{"compound": "surface reaction C2H5* → C2H4* + H* on the Ni-terminated δ-Ni2Si(100) surface (axes b < a < c)", "method": "optB88-vdW//rev-vdW-DF2", "remark": "the same calculation in rev-vdW-DF2 missed its lab check", "activation energy from the adsorbed reactant [eV]": 0.35}
{"compound": "(111) facet of Y2O3 in the bixbyite structure, hydroxylated to 3.1 bridging OH per nm²", "system": "C atom (in C6H6N; bonded to H and 2 C; C-C 1.39 to 1.40 Å) of the adsorbed product of the step OH* + aniline → NHPh* + H2O, adsorbate coverage of 0.52 per nm²", "method": "r²SCAN ΔSCF on r²SCAN+rVV10 geometries", "remark": "its lab check passed, but had no case like this; the product may have lower forms", "C 1s BE (vs. E_vac of the adsorbate-free surface, one-point calibration to experiment) [eV]": 288.39}
{"compound": "the gas-phase dissociation RhMeF2 → RhF2 + CH3", "method": "B2GP-PLYP-D3(BJ)//ωB97X-D3(BJ)", "remark": "not checked against measurements", "bond cleavage energy at 0 K [eV]": 1.80}
{"compound": "the second transition state in the aqueous cleavage of the Si-C bond of Si(OH)F2-CH3 (a cluster model of a low-k organosilicate) by HF2⁻", "system": "3 further explicit waters, etchant at 1 mol/L, associative path; at this point: Si-F forms and H transfer", "method": "B3LYP-D4/C-PCM", "Si–C(leaving group) distance [Å]": 1.904, "imaginary frequency magnitude [cm-1]": 209, "Si-F distance (forming bond) [Å]": 2.242, "angle between the incoming and leaving groups at the reaction center [degrees]": 87}
{"compound": "gas-phase dissociative electron attachment e⁻ + SeMeBr → SeMe⁻ + Br", "method": "ωB97M-V//ωB97X-D3(BJ)", "remark": "not checked against measurements", "minimum energy thermochemically required for the reaction at 0 K [eV]": 0.43}
{"compound": "CH3NHCH2CH2N(CH3)CH3* → CH3N(CH3)CH2CH2NCH3* + H* on the Si-terminated CoSi2(111) surface", "method": "rev-vdW-DF2", "remark": "not checked against measurements", "reaction energy at infinite separation of the adsorbed species [eV]": -0.19}
{"compound": "gaseous CH3NHC(CH3)NCH2", "method": "ωB97M-V//ωB97X-D3(BJ)", "remark": "not checked against measurements", "adiabatic electron affinity EA_ad [eV]": 0.06}
{"compound": "amorphous In-Ga-Zn-O (In:Ga:Zn = 1:1:2)", "system": "Zn atom (neighbours O at 1.93, 1.98, 2.09 and 2.25 Å; nearest metal Zn at 2.87 Å; 1.9 Å from the defect) at an O vacancy (charge +1; the missing O was bonded to 1 In and 2 Zn; nearest metals Zn at 1.9 Å, In at 2.0 Å, Zn at 2.4 Å, Zn at 2.8 Å and In at 3.4 Å)", "method": "LAK on r²SCAN geometries", "remark": "a learned potential made the glass; this form is never the stable one in HSE06", "atomic s spin population ρs in the PAW sphere [electrons]": 0.013, "p contribution to the atom's net spin in its projector augmented-wave (PAW) sphere [electrons]": 0.021, "d-orbital spin population in the atom's PAW sphere [electrons]": 0.015}
{"compound": "α-Al2O3(0001) (hydroxylated, bridging OH: 15.3 nm⁻²)", "system": "band of the rock of CH3 bonded to Si (the 3rd highest in wavenumber of 3 such; one mode per cell) at the reacting site after the step O-H* + SiMe3Cl → O-SiMe3* + HCl, computational cell 1.4 nm² in area", "method": "r²SCAN+rVV10", "remark": "not checked against measurements; the product may have lower forms", "per-cell infrared absorption intensity for light polarized normal to the surface [km/mol]": 0.2}
{"compound": "SiF(CH3)3 adsorbed on Mo(110)", "method": "optB88-vdW//rev-vdW-DF2", "remark": "the same calculation in rev-vdW-DF2 missed its lab check on binding energies", "adsorption Gibbs free energy ΔG_ads(T, p) at T = 200 °C and p = 10 Pa, harmonic approximation [eV]": 0.52, "adsorption Gibbs free energy ΔG_ads(T, p) at T = 300 °C and p = 10 Pa, harmonic approximation [eV]": 0.75, "adsorption Gibbs free energy ΔG_ads(T, p) at T = 400 °C and p = 10 Pa, harmonic approximation [eV]": 0.98}
{"compound": "gas-phase dissociation InH3(PH3)⁺ (in loosely held pieces) → InH3 + PH3⁺", "method": "ωB97M-V//ωB97X-D3(BJ)", "remark": "not checked against measurements", "energy of dissociation at 0 K [eV]": 2.75}
{"compound": "a single S adatom on Ru(0001)", "method": "RPBE", "remark": "the same calculation in r2SCAN+rVV10 missed its lab check on barriers", "hopping barrier along the easiest diffusion direction [eV]": 0.464}